DFT results

PBE gives MgSn₂Pb₂Se₃Te₂ (#8) (remark: doubtful: the cell and its end members may not have kept one structure) a ΔH_mix relative to MgPb₄Se₃Te₂ (Cm) and MgSn₄Se₃Te₂ (Cm) of 2.429 meV per atom.
PBE gives MgSnPb₃Se₃Te₂ (#8) (remark: doubtful: the cell and its end members may not have kept one structure) a ΔH_mix relative to MgPb₄Se₃Te₂ (Cm) and MgSn₄Se₃Te₂ (Cm) of -0.647 meV per atom.